Relaxed structures from a DFT study of F on C's site at the Si core of the basal 90° Shockley partial in SiC (P63mc)

They can include metastable forms and reference structures, such as a clean host or a free molecule. Learned potentials proposed many of the starting structures, and made any amorphous part.

The defect in the dipole's cell (C447FSi448, charge +1), relaxed in r2SCAN:
896
Lattice="19.5304 -20.1947 -1.4829 17.7455 20.1947 1.5496 0 0 12.3107" pbc="T T T"
C 7.01 -2.979 -0.083
Si 5.333 -2.252 -0.104
C 19.105 -17.966 -0.039
Si 20.903 -17.342 -0.039
C 15.69 -15.421 -0.018
C 20.986 -15.449 -0.015
Si 17.463 -14.799 -0.012
Si 22.778 -14.825 -0.009
C 17.5 -12.906 0.01
C 22.818 -12.919 0.016
Si 15.736 -12.275 0.012
Si 21.043 -12.285 0.016
Si 26.39 -12.311 0.038
C 10.426 -10.415 0.027
C 15.736 -10.396 0.032
C 21.055 -10.39 0.035
C 26.399 -10.394 0.038
Si 13.962 -9.779 0.034
Si 19.273 -9.76 0.038
Si 24.618 -9.746 0.04
C 8.645 -7.952 0.009
C 29.968 -7.818 0.036
Si 10.418 -7.358 0.04
C 31.809 -5.306 0.013
Si 6.933 -4.853 -0.031
Si 28.176 -4.568 0.026
C 33.734 -2.799 -0.017
C 28.168 -2.596 -0.006
Si 31.965 -2.138 -0.032
C 13.94 -7.901 0.053
C 19.251 -7.864 0.059
C 24.615 -7.829 0.058
Si 15.695 -7.261 0.061
Si 21.022 -7.232 0.063
Si 26.396 -7.173 0.056
C 10.41 -5.509 0.064
C 15.643 -5.378 0.087
C 20.968 -5.34 0.086
C 26.382 -5.253 0.073
Si 12.137 -4.822 0.087
Si 17.391 -4.732 0.092
Si 22.737 -4.693 0.092
C 12.082 -2.937 0.135
C 17.276 -2.84 0.118
C 22.62 -2.8 0.124
Si 15.48 -2.226 0.128
Si 20.793 -2.191 0.121
Si 26.223 -2.072 0.129
C 20.577 -0.306 0.142
Si 18.771 0.315 0.134
Si 10.319 -2.41 0.158
C 15.254 -0.339 0.158
Si 13.427 0.272 0.202
Si 24.048 0.369 0.197
C 25.841 -0.218 0.301
C 9.896 -0.575 0.453
C 8.309 -0.558 1.1
C 29.62 -0.188 1.299
C 4.436 -2.874 1.447
Si 7.889 -2.392 1.442
Si 2.714 -2.209 1.448
C 2.932 -0.315 1.407
Si 4.76 0.295 1.362
Si 31.41 0.393 1.42
C 4.94 2.186 1.426
Si 6.779 2.769 1.435
Si 18.246 -17.329 1.502
C 23.66 -15.469 1.527
C 18.33 -15.438 1.523
Si 14.833 -14.774 1.525
Si 20.112 -14.81 1.527
C 14.857 -12.892 1.548
Si 7.765 -7.35 1.541
C 7.777 -5.495 1.523
Si 30.918 -4.641 1.547
C 30.997 -2.746 1.519
Si 34.669 -2.175 1.518
Si 29.206 -2.042 1.493
C 34.88 -0.285 1.483
Si 36.685 0.339 1.495
C 31.587 2.28 1.495
Si 33.361 2.886 1.507
Si 28.166 3.023 1.524
C 6.823 4.678 1.49
C 28.178 4.871 1.541
Si 29.948 5.453 1.538
C 8.642 7.222 1.548
C 12.191 9.782 1.514
Si 10.417 10.446 1.52
Si 15.769 10.418 1.543
C 15.793 12.319 1.519
C 21.093 12.284 1.54
Si 17.58 12.94 1.527
Si 22.869 12.888 1.54
Si 12.232 12.988 1.508
C 17.641 14.83 1.503
C 22.905 14.764 1.513
Si 14.092 15.505 1.489
Si 19.434 15.457 1.5
C 19.554 17.352 1.467
Si 17.812 18.003 1.465
C 20.153 -12.911 1.551
C 25.492 -12.943 1.57
Si 13.091 -12.271 1.551
Si 18.384 -12.282 1.552
Si 23.714 -12.293 1.561
C 13.086 -10.405 1.568
C 18.389 -10.394 1.573
C 23.728 -10.387 1.577
Si 11.312 -9.807 1.568
Si 16.613 -9.765 1.575
Si 21.943 -9.754 1.579
Si 27.284 -9.742 1.579
C 11.3 -7.945 1.579
C 16.588 -7.876 1.596
C 21.929 -7.85 1.599
C 27.293 -7.814 1.59
Si 13.053 -7.3 1.594
Si 18.352 -7.245 1.602
Si 23.706 -7.208 1.602
Si 29.071 -7.16 1.572
C 13.017 -5.426 1.621
C 18.294 -5.357 1.626
C 23.665 -5.31 1.624
C 29.09 -5.227 1.565
Si 9.54 -4.919 1.604
Si 14.751 -4.756 1.631
Si 20.053 -4.717 1.631
Si 25.444 -4.643 1.625
C 10.511 2.084 1.649
C 26.431 2.391 1.64
Si 12.303 2.765 1.649
Si 17.703 2.829 1.647
Si 22.988 2.876 1.65
C 12.238 4.672 1.606
C 17.615 4.722 1.622
C 22.92 4.761 1.617
Si 8.627 5.289 1.557
Si 14.018 5.328 1.612
Si 19.38 5.362 1.616
Si 24.663 5.431 1.6
C 13.99 7.24 1.598
C 19.335 7.257 1.594
C 24.639 7.302 1.583
C 29.953 7.322 1.559
Si 12.201 7.868 1.563
Si 17.558 7.879 1.591
Si 22.865 7.894 1.588
Si 28.179 7.922 1.564
C 17.537 9.772 1.573
C 22.845 9.767 1.575
Si 21.076 10.398 1.573
Si 26.395 10.38 1.571
C 9.555 -3.088 1.668
C 14.65 -2.863 1.664
C 19.934 -2.824 1.656
C 25.351 -2.744 1.665
Si 12.866 -2.265 1.684
Si 18.125 -2.208 1.658
Si 23.486 -2.157 1.668
C 17.919 -0.322 1.673
C 23.219 -0.279 1.722
Si 16.107 0.301 1.687
Si 21.42 0.335 1.685
C 15.939 2.198 1.658
C 21.25 2.227 1.652
C 12.576 -0.38 1.767
Si 10.704 0.183 1.893
Si 26.623 0.546 1.883
Si 7.492 0.207 2.746
Si 28.832 0.553 2.803
C 5.62 -0.358 2.873
C 19.105 -17.966 3.039
Si 20.903 -17.342 3.038
Si 6.933 -4.852 3.046
C 7.009 -2.979 2.994
Si 5.332 -2.252 2.973
Si 31.966 -2.139 3.047
C 32.237 -0.256 2.972
Si 2.074 0.325 2.955
Si 34.036 0.356 3.017
C 7.687 2.107 2.966
C 2.243 2.216 2.978
C 34.206 2.244 3.044
C 29.009 2.398 3.041
Si 4.057 2.829 2.973
Si 30.767 2.948 3.042
Si 5.932 5.335 3.03
Si 13.077 10.429 3.035
C 13.118 12.343 3.049
Si 14.905 12.984 3.034
C 20.285 14.809 3.045
C 14.968 14.867 3.03
Si 22.069 15.424 3.042
Si 16.777 15.48 3.035
C 16.895 17.372 3.01
C 15.69 -15.421 3.06
C 20.986 -15.449 3.063
Si 17.463 -14.799 3.065
Si 22.778 -14.825 3.069
C 17.5 -12.906 3.088
C 22.817 -12.919 3.095
Si 15.736 -12.275 3.09
Si 21.043 -12.285 3.094
Si 26.39 -12.311 3.116
C 10.426 -10.415 3.104
C 15.736 -10.396 3.11
C 21.054 -10.39 3.113
C 26.403 -10.393 3.12
Si 13.962 -9.779 3.111
Si 19.273 -9.76 3.116
Si 24.62 -9.745 3.12
C 8.645 -7.952 3.086
C 13.94 -7.901 3.13
C 19.251 -7.864 3.137
C 24.617 -7.829 3.137
C 29.967 -7.813 3.11
Si 10.418 -7.358 3.117
Si 15.696 -7.261 3.139
Si 21.022 -7.232 3.141
Si 26.398 -7.173 3.135
C 10.41 -5.509 3.141
C 31.807 -5.291 3.087
Si 28.177 -4.568 3.105
C 33.736 -2.801 3.065
C 28.169 -2.596 3.073
Si 9.545 2.692 3.138
C 9.531 4.629 3.116
C 25.544 4.833 3.139
C 30.812 4.82 3.071
Si 11.32 5.298 3.131
Si 27.3 5.468 3.092
C 11.321 7.226 3.111
C 16.666 7.25 3.135
C 21.987 7.269 3.13
C 27.292 7.328 3.102
Si 9.531 7.87 3.087
Si 14.891 7.885 3.123
Si 20.211 7.884 3.131
Si 25.518 7.913 3.117
C 9.528 9.794 3.06
C 14.849 9.781 3.052
C 20.175 9.769 3.121
C 25.506 9.774 3.111
Si 18.396 10.409 3.121
Si 23.733 10.386 3.107
C 18.447 12.302 3.074
C 23.735 12.259 3.084
Si 20.23 12.92 3.072
C 15.643 -5.378 3.164
C 20.968 -5.34 3.164
C 26.384 -5.253 3.152
Si 12.137 -4.822 3.164
Si 17.391 -4.732 3.169
Si 22.737 -4.693 3.17
C 12.082 -2.936 3.212
C 17.276 -2.839 3.195
C 22.62 -2.8 3.202
Si 10.319 -2.41 3.235
Si 15.48 -2.226 3.205
Si 20.793 -2.191 3.198
Si 26.223 -2.072 3.207
C 15.254 -0.339 3.234
C 20.577 -0.307 3.219
Si 18.772 0.313 3.209
C 13.246 2.168 3.202
C 18.609 2.205 3.186
C 23.867 2.26 3.194
Si 15.02 2.807 3.19
Si 20.359 2.846 3.185
Si 25.57 2.971 3.177
C 14.936 4.709 3.159
C 20.275 4.736 3.159
Si 16.712 5.345 3.154
Si 22.03 5.381 3.151
Si 13.427 0.272 3.279
Si 24.047 0.369 3.275
C 25.841 -0.218 3.378
C 9.896 -0.575 3.531
C 8.309 -0.558 4.177
C 29.621 -0.189 4.376
Si 4.76 0.295 4.44
C 4.436 -2.874 4.525
Si 7.889 -2.392 4.52
Si 2.714 -2.209 4.526
C 2.932 -0.315 4.486
Si 31.411 0.393 4.498
C 4.94 2.186 4.504
Si 6.779 2.769 4.513
C 19.555 17.355 4.545
Si 17.812 18.004 4.544
C 18.008 19.896 4.516
Si 18.246 -17.329 4.58
C 23.66 -15.469 4.604
C 18.33 -15.439 4.601
Si 14.833 -14.774 4.603
Si 20.111 -14.81 4.605
C 14.856 -12.892 4.625
C 20.153 -12.911 4.628
C 25.492 -12.943 4.648
Si 13.091 -12.271 4.628
Si 18.384 -12.282 4.63
Si 23.714 -12.293 4.639
C 13.086 -10.405 4.646
Si 11.311 -9.807 4.645
Si 7.765 -7.351 4.618
C 7.777 -5.495 4.6
C 29.092 -5.229 4.645
Si 30.92 -4.645 4.631
C 30.998 -2.749 4.6
Si 34.67 -2.175 4.598
Si 29.206 -2.043 4.572
C 34.881 -0.285 4.561
Si 36.685 0.339 4.573
C 31.587 2.279 4.572
Si 33.361 2.886 4.585
Si 28.166 3.024 4.602
C 6.823 4.678 4.568
C 28.178 4.871 4.619
Si 8.627 5.289 4.635
Si 29.948 5.453 4.615
C 8.641 7.223 4.626
C 29.952 7.322 4.636
Si 28.178 7.922 4.641
C 12.181 9.79 4.569
C 22.846 9.767 4.647
Si 21.078 10.398 4.644
Si 26.395 10.38 4.647
Si 10.412 10.452 4.592
Si 15.641 10.522 4.569
C 21.094 12.283 4.615
C 15.792 12.383 4.573
Si 22.869 12.888 4.616
Si 12.222 13.014 4.572
Si 17.584 12.957 4.597
C 17.645 14.841 4.58
C 22.905 14.764 4.59
Si 14.096 15.502 4.572
Si 19.436 15.462 4.577
C 18.389 -10.394 4.651
C 23.728 -10.388 4.655
Si 16.613 -9.765 4.653
Si 21.943 -9.754 4.657
Si 27.295 -9.742 4.662
C 11.3 -7.945 4.657
C 16.588 -7.876 4.674
C 21.929 -7.85 4.676
C 27.299 -7.815 4.669
Si 13.052 -7.3 4.671
Si 18.352 -7.245 4.679
Si 23.707 -7.208 4.68
Si 29.077 -7.161 4.653
C 13.017 -5.426 4.699
C 18.294 -5.357 4.703
C 23.665 -5.31 4.702
Si 9.54 -4.919 4.681
Si 14.751 -4.757 4.708
Si 20.053 -4.717 4.708
Si 25.444 -4.643 4.703
C 9.555 -3.088 4.745
C 14.65 -2.863 4.741
C 19.934 -2.824 4.734
C 25.351 -2.744 4.743
Si 18.125 -2.208 4.735
Si 23.486 -2.157 4.745
C 10.511 2.085 4.726
C 15.939 2.193 4.733
C 21.25 2.227 4.728
C 26.43 2.391 4.717
Si 12.304 2.76 4.727
Si 17.708 2.815 4.719
Si 22.988 2.875 4.726
C 12.24 4.673 4.684
C 17.622 4.702 4.689
C 22.92 4.761 4.693
Si 14.02 5.306 4.686
Si 19.38 5.36 4.692
Si 24.663 5.431 4.677
C 14.012 7.266 4.696
C 19.323 7.262 4.673
C 24.638 7.302 4.659
Si 12.2 7.879 4.651
Si 17.539 7.878 4.671
Si 22.866 7.895 4.663
C 17.444 9.781 4.687
Si 12.867 -2.266 4.761
C 12.576 -0.381 4.844
C 17.92 -0.322 4.751
C 23.219 -0.279 4.799
Si 16.107 0.297 4.764
Si 21.419 0.334 4.762
Si 10.705 0.181 4.971
Si 26.623 0.546 4.96
Si 7.492 0.206 5.824
Si 28.832 0.553 5.88
C 5.62 -0.359 5.95
Si 2.074 0.325 6.033
C 7.686 2.106 6.043
Si 13.115 10.532 6.008
C 19.105 -17.966 6.116
Si 20.903 -17.342 6.116
C 15.689 -15.422 6.138
C 20.986 -15.449 6.14
Si 17.463 -14.799 6.143
Si 22.778 -14.825 6.147
Si 6.933 -4.852 6.124
C 7.01 -2.979 6.072
C 33.736 -2.803 6.143
Si 5.333 -2.252 6.051
Si 31.966 -2.14 6.127
C 32.238 -0.256 6.05
Si 34.036 0.356 6.095
C 2.243 2.215 6.055
C 34.206 2.244 6.122
C 29.008 2.398 6.118
Si 4.057 2.828 6.05
Si 30.767 2.947 6.119
C 30.812 4.819 6.148
Si 5.931 5.334 6.107
C 9.549 9.793 6.142
C 18.448 12.303 6.143
C 13.102 12.403 6.118
Si 20.233 12.922 6.147
Si 14.906 12.966 6.119
C 20.286 14.809 6.122
C 14.978 14.853 6.122
Si 22.069 15.424 6.12
Si 16.779 15.478 6.115
C 16.896 17.37 6.089
C 17.5 -12.906 6.165
C 22.817 -12.92 6.172
Si 15.736 -12.275 6.168
Si 21.043 -12.285 6.171
Si 26.391 -12.312 6.193
C 10.426 -10.415 6.181
C 15.735 -10.396 6.187
C 21.054 -10.39 6.191
C 26.406 -10.394 6.195
Si 13.962 -9.779 6.189
Si 19.273 -9.76 6.194
Si 24.622 -9.746 6.197
C 8.644 -7.952 6.163
C 13.94 -7.901 6.208
C 19.251 -7.864 6.214
C 24.618 -7.829 6.214
C 29.979 -7.819 6.191
Si 10.418 -7.358 6.195
Si 15.695 -7.261 6.216
Si 21.022 -7.232 6.219
Si 26.399 -7.174 6.213
C 10.409 -5.509 6.219
C 15.643 -5.377 6.242
C 20.968 -5.34 6.242
C 26.384 -5.253 6.229
C 31.811 -5.299 6.176
Si 12.137 -4.822 6.242
Si 17.391 -4.732 6.247
Si 22.737 -4.693 6.248
Si 28.177 -4.569 6.183
C 28.169 -2.597 6.151
Si 9.543 2.689 6.216
C 9.531 4.627 6.194
C 14.941 4.7 6.242
C 20.276 4.733 6.235
C 25.544 4.833 6.216
Si 11.32 5.291 6.212
Si 16.749 5.285 6.235
Si 22.032 5.38 6.228
Si 27.3 5.468 6.169
C 11.319 7.221 6.184
C 16.719 7.172 6.224
C 21.99 7.267 6.206
C 27.292 7.328 6.179
Si 9.533 7.869 6.164
Si 20.217 7.881 6.205
Si 25.518 7.913 6.193
C 20.187 9.767 6.184
C 25.506 9.773 6.187
Si 18.418 10.411 6.179
Si 23.734 10.386 6.181
C 23.735 12.259 6.16
C 12.082 -2.937 6.29
C 17.276 -2.839 6.273
C 22.62 -2.8 6.28
Si 10.319 -2.411 6.312
Si 15.481 -2.227 6.283
Si 20.793 -2.191 6.276
Si 26.223 -2.072 6.285
C 15.255 -0.34 6.312
C 20.577 -0.307 6.297
Si 18.772 0.312 6.288
C 13.245 2.163 6.28
C 18.608 2.205 6.267
C 23.867 2.26 6.271
Si 15.021 2.795 6.268
Si 20.359 2.844 6.262
Si 25.57 2.971 6.254
Si 14.93 7.535 6.276
Si 13.427 0.268 6.357
Si 24.047 0.369 6.352
C 25.841 -0.218 6.456
C 9.896 -0.577 6.607
F 15.21 9.215 6.755
C 8.309 -0.559 7.255
C 29.621 -0.189 7.454
Si 4.76 0.294 7.517
C 4.436 -2.874 7.602
Si 7.889 -2.392 7.598
Si 2.713 -2.211 7.604
Si 29.206 -2.043 7.65
C 2.932 -0.317 7.563
C 34.881 -0.287 7.639
Si 31.411 0.392 7.575
C 4.94 2.185 7.581
Si 6.779 2.768 7.591
C 6.823 4.678 7.645
C 12.297 9.788 7.63
C 19.553 17.35 7.623
Si 17.812 18.002 7.622
C 18.008 19.895 7.594
Si 18.246 -17.329 7.657
C 23.659 -15.469 7.682
C 18.33 -15.439 7.678
Si 14.833 -14.774 7.681
Si 20.111 -14.81 7.683
C 14.856 -12.892 7.703
C 20.153 -12.912 7.706
C 25.492 -12.943 7.724
Si 13.09 -12.271 7.706
Si 18.383 -12.282 7.708
Si 23.714 -12.293 7.716
C 13.086 -10.405 7.724
C 18.389 -10.394 7.728
C 23.729 -10.388 7.731
Si 11.311 -9.807 7.723
Si 16.613 -9.765 7.73
Si 21.943 -9.754 7.734
Si 27.303 -9.743 7.731
C 11.299 -7.946 7.734
C 27.3 -7.816 7.746
Si 7.765 -7.351 7.696
Si 13.052 -7.3 7.749
Si 29.079 -7.166 7.732
C 7.777 -5.495 7.678
C 29.093 -5.231 7.722
Si 30.92 -4.647 7.711
C 30.997 -2.75 7.679
Si 34.67 -2.177 7.674
Si 36.685 0.338 7.651
C 31.587 2.279 7.65
Si 33.361 2.886 7.663
Si 28.166 3.023 7.679
C 28.178 4.871 7.696
Si 8.627 5.288 7.713
Si 29.948 5.453 7.693
C 8.642 7.222 7.702
C 24.64 7.301 7.736
C 29.952 7.322 7.714
Si 12.219 7.863 7.709
Si 22.868 7.893 7.74
Si 28.178 7.922 7.719
C 22.85 9.765 7.722
Si 10.466 10.446 7.661
Si 21.086 10.397 7.717
Si 26.395 10.38 7.724
C 15.789 12.267 7.667
C 21.094 12.283 7.692
Si 17.594 12.934 7.677
Si 22.87 12.888 7.693
Si 12.231 13.002 7.671
C 17.638 14.821 7.659
C 22.905 14.764 7.668
Si 14.096 15.499 7.652
Si 19.435 15.454 7.655
C 16.588 -7.876 7.752
C 21.929 -7.851 7.754
Si 18.352 -7.245 7.757
Si 23.707 -7.209 7.757
C 13.017 -5.426 7.776
C 18.294 -5.357 7.781
C 23.665 -5.31 7.779
Si 9.54 -4.919 7.759
Si 14.751 -4.757 7.786
Si 20.053 -4.717 7.786
Si 25.444 -4.643 7.78
C 9.556 -3.088 7.823
C 14.65 -2.864 7.82
C 19.934 -2.824 7.812
C 25.35 -2.744 7.82
Si 12.866 -2.267 7.839
Si 18.125 -2.209 7.813
Si 23.486 -2.157 7.823
C 17.921 -0.322 7.83
Si 16.107 0.296 7.843
Si 21.42 0.334 7.84
C 10.505 2.076 7.804
C 15.94 2.191 7.814
C 21.25 2.226 7.806
C 26.43 2.391 7.794
Si 12.296 2.747 7.807
Si 17.709 2.812 7.808
Si 22.988 2.874 7.804
C 12.227 4.648 7.763
C 17.628 4.699 7.787
C 22.921 4.76 7.771
Si 14.006 5.262 7.8
Si 19.392 5.35 7.776
Si 24.664 5.431 7.754
C 13.983 7.158 7.79
C 19.352 7.246 7.756
Si 17.586 7.846 7.766
C 17.592 9.755 7.755
C 12.575 -0.383 7.922
C 23.219 -0.279 7.877
Si 15.901 10.421 7.922
Si 10.701 0.177 8.05
Si 26.623 0.546 8.038
Si 7.492 0.206 8.902
C 5.62 -0.359 9.028
Si 28.832 0.553 8.958
C 7.01 -2.979 9.149
Si 5.333 -2.252 9.129
C 32.238 -0.257 9.128
Si 2.074 0.324 9.11
C 7.686 2.106 9.121
C 2.243 2.215 9.133
Si 4.057 2.828 9.128
C 19.105 -17.966 9.194
Si 20.903 -17.342 9.194
C 15.689 -15.421 9.215
C 20.986 -15.449 9.218
Si 17.463 -14.799 9.221
Si 22.778 -14.825 9.224
C 17.5 -12.906 9.243
C 22.818 -12.92 9.249
Si 15.736 -12.275 9.245
Si 21.043 -12.285 9.249
C 8.644 -7.952 9.242
C 31.811 -5.311 9.248
Si 6.934 -4.852 9.202
C 33.736 -2.808 9.217
C 28.168 -2.597 9.228
Si 31.967 -2.142 9.203
Si 34.037 0.356 9.172
C 34.206 2.244 9.199
C 29.008 2.398 9.196
Si 30.767 2.948 9.197
C 30.812 4.82 9.226
Si 5.931 5.334 9.185
Si 27.3 5.468 9.247
Si 9.538 7.869 9.237
C 9.564 9.792 9.208
Si 13.116 10.427 9.216
C 13.125 12.335 9.206
C 18.457 12.298 9.228
C 23.735 12.259 9.238
Si 14.908 12.949 9.22
Si 20.238 12.923 9.228
C 14.977 14.838 9.189
C 20.287 14.809 9.201
Si 22.07 15.424 9.197
Si 16.779 15.47 9.194
C 16.895 17.365 9.166
Si 26.392 -12.312 9.269
C 10.425 -10.415 9.259
C 15.735 -10.396 9.265
C 21.054 -10.39 9.268
C 26.408 -10.394 9.268
Si 13.962 -9.779 9.267
Si 19.273 -9.76 9.271
Si 24.623 -9.746 9.271
C 13.94 -7.901 9.286
C 19.251 -7.864 9.292
C 24.617 -7.829 9.291
C 29.973 -7.821 9.27
Si 10.418 -7.358 9.273
Si 15.695 -7.261 9.294
Si 21.022 -7.232 9.296
Si 26.399 -7.174 9.289
C 10.409 -5.509 9.297
C 15.643 -5.378 9.32
C 20.968 -5.34 9.319
C 26.383 -5.254 9.306
Si 12.137 -4.822 9.32
Si 17.391 -4.732 9.325
Si 22.737 -4.694 9.325
Si 28.176 -4.57 9.26
C 18.609 2.204 9.349
C 23.867 2.26 9.349
Si 9.543 2.689 9.294
Si 20.361 2.843 9.343
Si 25.57 2.971 9.332
C 9.529 4.627 9.271
C 14.941 4.683 9.328
C 20.28 4.731 9.318
C 25.544 4.832 9.294
Si 11.319 5.292 9.288
Si 16.715 5.329 9.316
Si 22.036 5.377 9.309
C 11.322 7.226 9.253
C 16.677 7.236 9.295
C 22 7.264 9.286
C 27.293 7.328 9.256
Si 14.893 7.84 9.31
Si 20.231 7.877 9.291
Si 25.519 7.912 9.271
C 14.891 9.759 9.3
C 20.224 9.762 9.272
C 25.507 9.773 9.265
Si 18.476 10.404 9.288
Si 23.736 10.386 9.26
C 12.082 -2.937 9.368
C 17.276 -2.839 9.351
C 22.62 -2.8 9.357
Si 10.319 -2.411 9.391
Si 15.481 -2.226 9.361
Si 20.793 -2.191 9.354
Si 26.223 -2.073 9.362
C 15.255 -0.34 9.391
C 20.578 -0.308 9.375
Si 13.426 0.268 9.435
Si 18.772 0.312 9.369
Si 24.047 0.369 9.43
C 13.244 2.161 9.359
Si 15.022 2.793 9.353
C 25.841 -0.218 9.533
C 9.896 -0.577 9.687
C 8.309 -0.559 10.333
C 29.621 -0.19 10.531
C 2.932 -0.316 10.641
Si 4.76 0.295 10.595
Si 18.246 -17.329 10.735
C 4.436 -2.874 10.68
Si 7.889 -2.392 10.675
Si 2.714 -2.21 10.682
Si 29.207 -2.044 10.726
C 34.881 -0.286 10.715
Si 36.685 0.338 10.728
Si 31.411 0.393 10.652
C 4.94 2.185 10.659
C 31.587 2.279 10.727
Si 6.778 2.769 10.669
Si 33.361 2.886 10.74
C 6.823 4.678 10.723
Si 12.237 12.983 10.748
C 17.643 14.827 10.737
C 22.906 14.764 10.746
Si 14.096 15.491 10.727
Si 19.435 15.456 10.734
C 19.554 17.351 10.7
Si 17.811 18 10.699
C 18.008 19.894 10.671
C 23.66 -15.469 10.76
C 18.33 -15.438 10.756
Si 14.833 -14.774 10.758
Si 20.112 -14.81 10.76
C 14.856 -12.892 10.781
C 20.153 -12.911 10.784
C 25.493 -12.943 10.802
Si 13.091 -12.271 10.784
Si 18.384 -12.282 10.786
Si 23.715 -12.293 10.793
C 13.086 -10.405 10.801
C 18.389 -10.394 10.806
C 23.729 -10.388 10.807
Si 11.311 -9.807 10.801
Si 16.613 -9.765 10.808
Si 21.944 -9.754 10.81
Si 27.29 -9.743 10.812
C 11.299 -7.946 10.812
C 16.588 -7.876 10.829
C 21.929 -7.851 10.831
C 27.295 -7.815 10.824
Si 7.765 -7.351 10.775
Si 13.052 -7.3 10.827
Si 18.352 -7.245 10.835
Si 23.706 -7.209 10.834
Si 29.075 -7.163 10.808
C 7.777 -5.495 10.756
C 29.091 -5.23 10.799
Si 9.54 -4.919 10.837
Si 30.92 -4.65 10.784
C 30.998 -2.752 10.753
Si 34.669 -2.177 10.75
Si 28.166 3.023 10.757
C 12.237 4.668 10.839
C 28.178 4.871 10.774
Si 8.627 5.288 10.79
Si 24.665 5.43 10.833
Si 29.948 5.453 10.771
C 8.643 7.222 10.777
C 13.992 7.228 10.834
C 19.342 7.253 10.829
C 24.643 7.3 10.816
C 29.952 7.322 10.792
Si 12.205 7.864 10.797
Si 17.566 7.873 10.833
Si 22.872 7.893 10.822
Si 28.178 7.922 10.797
C 12.213 9.78 10.753
C 17.557 9.769 10.812
C 22.858 9.765 10.806
Si 10.433 10.443 10.756
Si 15.785 10.411 10.827
Si 21.098 10.397 10.806
Si 26.394 10.38 10.803
C 15.799 12.311 10.758
C 21.097 12.283 10.773
Si 17.585 12.938 10.764
Si 22.871 12.888 10.772
C 13.017 -5.426 10.854
C 18.294 -5.357 10.859
C 23.665 -5.31 10.856
Si 14.751 -4.757 10.864
Si 20.053 -4.717 10.864
Si 25.443 -4.643 10.858
C 9.555 -3.088 10.901
C 14.65 -2.863 10.898
C 19.934 -2.824 10.89
C 25.35 -2.744 10.898
Si 12.866 -2.266 10.917
Si 18.125 -2.209 10.892
Si 23.486 -2.157 10.901
C 17.921 -0.323 10.908
Si 16.108 0.297 10.922
Si 21.42 0.334 10.919
C 10.51 2.083 10.882
C 15.941 2.191 10.894
C 21.251 2.226 10.886
C 26.43 2.392 10.872
Si 12.302 2.761 10.883
Si 17.704 2.825 10.883
Si 22.989 2.874 10.883
C 17.618 4.717 10.858
C 22.922 4.759 10.851
Si 14.02 5.316 10.854
Si 19.383 5.358 10.851
C 12.576 -0.382 11.001
C 23.219 -0.279 10.955
Si 10.704 0.181 11.127
Si 26.623 0.546 11.115
Si 7.492 0.207 11.979
Si 28.832 0.553 12.035
C 5.62 -0.359 12.106
C 32.237 -0.255 12.205
Si 2.074 0.325 12.188
Si 34.036 0.356 12.249
C 7.686 2.106 12.199
C 2.243 2.216 12.211
Si 4.057 2.829 12.206
C 16.895 17.368 12.243
C 34.206 2.244 12.277
C 29.008 2.398 12.273
Si 30.767 2.948 12.275
C 9.529 4.627 12.349
C 30.812 4.82 12.303
Si 5.932 5.335 12.262
Si 27.3 5.468 12.325
C 11.313 7.221 12.337
C 27.293 7.328 12.335
Si 9.531 7.868 12.318
C 9.536 9.792 12.294
C 14.876 9.771 12.333
C 20.206 9.766 12.346
C 25.507 9.773 12.346
Si 13.099 10.423 12.296
Si 18.442 10.406 12.347
Si 23.735 10.386 12.343
C 13.124 12.334 12.286
C 18.454 12.301 12.307
C 23.735 12.259 12.318
Si 20.233 12.922 12.306
Si 14.914 12.957 12.29
C 14.973 14.849 12.269
C 20.287 14.809 12.278
Si 22.07 15.424 12.275
Si 16.777 15.473 12.27
C 13.246 2.167 12.435
C 18.607 2.21 12.424
C 23.867 2.26 12.427
Si 9.544 2.691 12.371
Si 15.02 2.809 12.425
Si 20.359 2.846 12.42
Si 25.571 2.971 12.41
C 14.937 4.705 12.395
C 20.276 4.734 12.394
C 25.545 4.833 12.373
Si 11.319 5.295 12.365
Si 16.711 5.346 12.39
Si 22.032 5.379 12.385
C 16.67 7.248 12.368
C 21.994 7.266 12.363
Si 14.886 7.869 12.366
Si 20.222 7.881 12.365
Si 25.519 7.913 12.351
C 18.008 19.896 13.749
